According to MACE-MPA-0 (machine-learned potential), Li8TiSnO8 (Amm2, No. 38) has a lowest Γ-point phonon frequency excluding acoustic modes (imaginary reported as negative) of 113.3 cm⁻¹.
According to MACE-MPA-0 (machine-learned potential), TiTaNbCo (F-43m, No. 216) has a lowest Γ-point phonon frequency excluding acoustic modes (imaginary reported as negative) of 150.6 cm⁻¹.
At the SevenNet-l3i5 (machine-learned potential) level, Sn2HgSeTe2 (I4/mmm, No. 139) shows a lowest Γ-point phonon frequency excluding acoustic modes (imaginary reported as negative) of -33.37 cm⁻¹.
At the MACE-MPA-0 (machine-learned potential) level, CoPt2Ni3Si6 (P4mm, No. 99) shows a lowest Γ-point phonon frequency excluding acoustic modes (imaginary reported as negative) of 66.70 cm⁻¹.
According to MACE-MPA-0 (machine-learned potential), Co3Ge2Te2 (R-3m, No. 166) (remark: doubtful: it relaxed to a cell whose proportions differ from the given one's by over 8%) has a lowest Γ-point phonon frequency excluding acoustic modes (imaginary reported as negative) of -107.2 cm⁻¹.
At the rVV10 level, ZrPt2Se3Te3 (P3m1) shows a lowest Γ-point phonon frequency excluding acoustic modes (imaginary reported as negative) of 25.26 cm⁻¹.
At the DFT-LDA level, half-Heusler MgCuSb (F-43m) (+3% biaxial strain in the (001) plane, other dimensions held) shows a lowest Γ-point phonon frequency excluding acoustic modes (imaginary reported as negative) of 153.6 cm⁻¹.
At the PET-MAD-S 1.6 (machine-learned potential) level, Sc2AuGe3 (P3m1, No. 156) shows a lowest Γ-point phonon frequency excluding acoustic modes (imaginary reported as negative) of 70.90 cm⁻¹.
According to MACE-MPA-0 (machine-learned potential), CrTi2HfN4 (R3m) has a lowest Γ-point phonon frequency excluding acoustic modes (imaginary reported as negative) of 101.7 cm⁻¹.
According to rVV10, C8H20AsLiO4 (C2/c, No. 15) has a lowest Γ-point phonon frequency excluding acoustic modes (imaginary reported as negative) of 26.31 cm⁻¹.
According to SevenNet-0 (machine-learned potential), Li2YScTe4 (P2/m) has a lowest Γ-point phonon frequency excluding acoustic modes (imaginary reported as negative) of 45.42 cm⁻¹.
According to DFT (PBEsol), La3Mn2N3P2 (I4/mmm, No. 139) has a lowest Γ-point phonon frequency excluding acoustic modes (imaginary reported as negative) of 90.02 cm⁻¹.
At the MACE-MPA-0 (machine-learned potential) level, Pt2AgS4 (P2/m, No. 10) shows a lowest Γ-point phonon frequency excluding acoustic modes (imaginary reported as negative) of 53.78 cm⁻¹.
According to SevenNet-l3i5 (machine-learned potential), W2TiTa2C5 (R3m, No. 160) has a lowest Γ-point phonon frequency excluding acoustic modes (imaginary reported as negative) of 54.34 cm⁻¹.
According to PET-MAD-S 1.6 (machine-learned potential), MgCd2ZnS4 (P-42m, No. 111) has a lowest Γ-point phonon frequency excluding acoustic modes (imaginary reported as negative) of 57.14 cm⁻¹.
According to rVV10, NbHfPt2Se8 (C2/m, No. 12) has a lowest Γ-point phonon frequency excluding acoustic modes (imaginary reported as negative) of 25.63 cm⁻¹.
According to r2SCAN meta-GGA, LaGa2 (P6/mmm, No. 191) (-2% [1-100] uniaxial strain) has a lowest Γ-point phonon frequency excluding acoustic modes (imaginary reported as negative) of 60.02 cm⁻¹.
At the SOGGA level, B1 yttrium nitride (-0.8% isotropic strain within the (110) plane) shows a lowest Γ-point phonon frequency excluding acoustic modes (imaginary reported as negative) of 186.8 cm⁻¹.
At the DFT (PBEsol) level, La3RuGa2Zn3 (P-62m, No. 189) shows a lowest Γ-point phonon frequency excluding acoustic modes (imaginary reported as negative) of 52.17 cm⁻¹.
According to PET-OMat-S (machine-learned potential), La4Zn4InSn3 (Pm, No. 6) has a lowest Γ-point phonon frequency excluding acoustic modes (imaginary reported as negative) of 58.57 cm⁻¹.
According to BEEF-vdW, Ga2TeSe (P3m1, No. 156) has a lowest Γ-point phonon frequency excluding acoustic modes (imaginary reported as negative) of 27.98 cm⁻¹.
According to DFT (PBEsol), GdPdSn (P-62m, No. 189) has a lowest Γ-point phonon frequency excluding acoustic modes (imaginary reported as negative) of 87.91 cm⁻¹.
At the MACE-MPA-0 (machine-learned potential) level, Ni8As2P (C2/m, No. 12) shows a lowest Γ-point phonon frequency excluding acoustic modes (imaginary reported as negative) of 27.72 cm⁻¹.
At the PET-OMAD-S (machine-learned potential) level, ZnAl4Sb4Te (R3m, No. 160) shows a lowest Γ-point phonon frequency excluding acoustic modes (imaginary reported as negative) of 35.11 cm⁻¹.
According to CHGNet 0.3.0 (machine-learned potential), Ba3ScCa2O9 (P-3m1, No. 164) has a lowest Γ-point phonon frequency excluding acoustic modes (imaginary reported as negative) of -105.8 cm⁻¹.
According to PET-OMat-S (machine-learned potential), La3Li3Sb4 (I-43d, No. 220) has a lowest Γ-point phonon frequency excluding acoustic modes (imaginary reported as negative) of 56.91 cm⁻¹.
At the r2SCAN+rVV10 level, RePt2SSe5 (P3m1, No. 156) (remark: doubtful) shows a lowest Γ-point phonon frequency excluding acoustic modes (imaginary reported as negative) of 25.36 cm⁻¹.
According to MACE-MPA-0 (machine-learned potential), Zr8Ru3Zn (P4/mmm, No. 123) has a lowest Γ-point phonon frequency excluding acoustic modes (imaginary reported as negative) of 37.02 cm⁻¹.
At the MACE-MPA-0 (machine-learned potential) level, Ti2RhNi8 (C2/m, No. 12) shows a lowest Γ-point phonon frequency excluding acoustic modes (imaginary reported as negative) of 123.3 cm⁻¹.
According to SevenNet-l3i5 (machine-learned potential), CaTaNO2 (P4/mmm, No. 123) has a lowest Γ-point phonon frequency excluding acoustic modes (imaginary reported as negative) of -222.6 cm⁻¹.
According to MACE-MPA-0 (machine-learned potential), Ba2ScAuO6 (Fm-3m) has a lowest Γ-point phonon frequency excluding acoustic modes (imaginary reported as negative) of 102.9 cm⁻¹.
At the DFT (PBEsol) level, LiCuSO4 (I-4, No. 82) shows a lowest Γ-point phonon frequency excluding acoustic modes (imaginary reported as negative) of 94.56 cm⁻¹, a one-third of the trace of the high-frequency dielectric tensor of 2.875 and a polarization-averaged long-wavelength refractive index of 1.696.